| formula | space group | case | method | computed energy band gap [eV] |
|---|---|---|---|---|
| K2TeCl6 | Fm-3m | - | DFT (PBE) | 2.2 |
| SnGeSi4 | I-4m2 | superlattice with 1/1 periodicity | GW (G₀W₀@PBE) | 0.8 |
| Al2LaSbO6 | P4/mmm | superlattice with 1/1 periodicity | r²SCAN0+D4 | 4.9 |
| MnP-type PdGe | Pnma | - | optB88-vdW | 0.0 |